Crystal & Symmetry & Method & Mean distance between the niobium site and the 4 closest atoms [Å] \\
\hline
NbSiCSn & Cm, no. 8 & GGA-PBEsol & 2.654 \\